| Compound | Symmetry | System | Theory | Remark | Result |
|---|---|---|---|---|---|
| Se$_2$S | C2 | +1% equibiaxial strain in (010), other strain components zero | rVV10 | doubtful: it relaxed to a cell whose proportions differ from the given one's by over 8% | lowest optical phonon at the zone centre (negative if imaginary) 114.4 cm⁻¹ |
| Ta2Au3 | P4/nmm | - | HSE06 | - | formation energy -0.01 eV/atom |
| wolframite-type ScTaO$_4$ | - | under uniaxial strain of +1% in the [100] direction | r2SCAN+D3(BJ) | - | volume 11.6 Å³/atom |
| Ti2Al | P-62m | - | HSEsol | - | calculated band gap 0.00 eV |
| ordered K$_{1.5}$Na$_{0.5}$O | P$\bar{4}$m2 | - | HSE06 | - | calculated band gap 2.96 eV |
| RhCu$_2$Ga | P4/mmm | under uniaxial strain of +2% in the [110] direction | r2SCAN | - | volume 12.8 Å³/atom |
| W$_2$CoIrNi$_2$Si$_6$ | Fmm2 | - | r2SCAN | - | density 8.740 g/cm³; mean distance to the nearest neighbour 2.368 Å; lattice constant a 7.807 Å; lattice constant b 7.886 Å; lattice constant c 11.17 Å; mean distance from Co to its 8 nearest neighbours 2.365 Å |
| CaPt3Cu2 | P6/mmm | - | PBEsol | - | formation energy -0.47 eV/atom |
| full-Heusler TaFe$_2$Al | Fm$\bar{3}$m | +2.4% equibiaxial strain in (110), other strain components zero | r2SCAN | - | energy relative to the unstrained cell 24.52 meV/atom; mean in-plane stress, positive in tension 12.41 GPa |
| NaHCl$_2$ | Pnnm | - | AM05 | - | volume 22.0 Å³/atom |
| HgZnTe2 | I-42d | at 4.5 GPa | PBEsol | without LO-TO splitting | highest zone-center phonon frequency 215 cm-1 |
| ordered GaAs$_{0.5}$Sb$_{0.5}$ | P3m1 | - | MACE-MPA-0 (machine-learned potential) | - | volume 26.8 Å³/atom |